PBEsol+D3(BJ) predicts that ordered In0.25Ga0.75Sb (P3m1) (-1.5% (0001) biaxial strain) has a cell volume per atom of 28.3 Å³/atom. Stillinger-Weber (force field) gives Cd7S3Se2Te2 (Imm2) a cell volume per atom of 28.0 Å³/atom.